{"formula": "Hf3Zr2SSe9", "sg": "P3m1, No. 156", "xc": "rVV10", "mean electron effective mass [electron masses]": 0.49}
{"formula": "In3AlSbN3", "sg": "Pmm2", "xc": "HSE06 hybrid DFT", "volume [Å³ per atom]": 17.8}
{"formula": "CrCuSi2Te6", "sg": "R3, No. 146", "xc": "HSE06+D3(BJ)", "volume [Å³ per atom]": 24.7}
{"formula": "Ba6Cu2AuBi3", "sg": "Immm", "xc": "DFT (PBEsol)", "lowest optical phonon at the zone centre (negative if imaginary) [cm⁻¹]": 27.49}
{"formula": "Cd4BrCl7", "sg": "Pm", "xc": "MS1", "remark": "doubtful: it includes the strain energy of another functional's geometry", "energy of mixing from CdBr2 and CdCl2 in the R-3m structure [meV/atom]": 1.070}
{"formula": "PtTiGeSi", "sg": "Pmn21, No. 31", "xc": "DFT (PBEsol)", "resistivity at 300 K [μΩ cm]": 51.2}
{"formula": "FeB-type MnB", "case": "(100)-plane biaxial strain: +2%, cell clamped out of plane", "xc": "DFT (PBEsol)", "density of states within about 0.2 eV of the Fermi level [states/eV per atom]": 0.521, "spin polarisation near the Fermi level [%]": 30.35, "largest spin moment on one atom [μB]": 1.855, "energy relative to the unstrained cell [meV/atom]": 13.15, "mean in-plane stress, positive in tension [GPa]": 12.73}
{"formula": "Hf2VSe4Te2", "sg": "P3m1", "case": "on the lattice of Hf2SnSe4Te2", "xc": "rVV10", "remark": "without LO-TO splitting", "highest zone-center phonon frequency [cm⁻¹]": 208}
{"formula": "BaSrCa2Sb2O", "sg": "I4mm, No. 107", "xc": "DFT (PBEsol)", "lowest optical phonon at the zone centre (negative if imaginary) [cm⁻¹]": 64.17}
{"formula": "La2RhGa", "sg": "Amm2", "xc": "OFR2", "formation energy [eV per atom]": -0.68}
{"formula": "KCuH2", "sg": "C2/m, No. 12", "xc": "AM05", "calculated band gap [eV]": 1.21}
{"formula": "MgTa2S6", "sg": "Imm2, No. 44", "xc": "r2SCAN meta-GGA", "formation energy [eV per atom]": -1.04}
{"formula": "Y2Si3Al3", "sg": "Pmmm", "case": "on the lattice of Y2Ga3Al3", "xc": "DFT (PBEsol)", "calculated band gap [eV]": 0.00}
{"formula": "Cs2KZrOBr5", "sg": "I4mm, No. 107", "xc": "HSE06 hybrid DFT", "formation energy [eV per atom]": -2.05}
{"formula": "BaGeAs2O8", "sg": "C2/m, No. 12", "xc": "DD-r²SCANH", "calculated smallest direct gap [eV]": 7.167}
{"formula": "Zr2InAl", "sg": "P4/mmm, No. 123", "xc": "HSE06 hybrid DFT", "volume [Å³ per atom]": 20.5}